{"compound": "Sc-Ti-Pd compound Sc3TiPd4", "space_group": "I4/mmm, tetragonal", "method": "r²SCAN", "a-axis length [Å]": 4.629, "c-axis lattice parameter [Å]": 13.02, "mass per unit volume [g/cm^3]": 7.245, "mean nearest-neighbour distance [Å]": 2.801, "shortest Pd–X distance (X in the first shell) [Å]": 2.782, "largest Pd–ligand distance in the first coordination shell [Å]": 3.421}
{"compound": "CsMg3ZnPAs2", "space_group": "Pmm2, orthorhombic", "system": "(010) biaxial strain, ε = -0.5%", "method": "r²SCAN", "a-axis length [Å]": 4.254, "b lattice parameter [Å]": 4.436, "c-axis lattice parameter [Å]": 10.63, "mass per unit volume [g/cm^3]": 3.741, "mean nearest-neighbour distance [Å]": 2.725, "shortest Zn–X distance (X in the first shell) [Å]": 2.483}
{"compound": "HfZr2SiC4", "space_group": "P3m1, trigonal", "system": "P = 10 GPa", "method": "HSE06", "a-axis length [Å]": 3.383, "c-axis lattice parameter [Å]": 11.22, "mass per unit volume [g/cm^3]": 6.523, "mean nearest-neighbour distance [Å]": 2.033, "shortest Hf–X distance (X in the first shell) [Å]": 2.092, "largest Hf–ligand distance in the first coordination shell [Å]": 2.162}
{"compound": "TiRu2Ni3Al4", "space_group": "P4mm", "method": "r²SCAN", "a-axis length [Å]": 2.999, "c-axis lattice parameter [Å]": 14.16, "mass per unit volume [g/cm^3]": 6.964, "mean nearest-neighbour distance [Å]": 2.521}